[DD-RSH-CAM] stibnite Sb2S3, As atom occupying a Sb lattice site (As_Sb), substitutional on Wyckoff letter c (multiplicity 4), sulfur coordination number 5, mean neighbour distance 2.70 Å (remark: this charge state isn't settled): nearest-neighbour distance dNN of As (neighbour: S), charge +2 = 2.23 Å, As dopant offset from the lattice site at q = +2 = 0.41 Å, nearest-neighbour distance dNN of As (neighbour: S), charge 0 = 2.24 Å, As dopant offset from the lattice site at q = 0 = 0.30 Å, nearest-neighbour distance dNN of As (neighbour: S), charge -2 = 2.26 Å, As dopant offset from the lattice site at q = -2 = 0.81 Å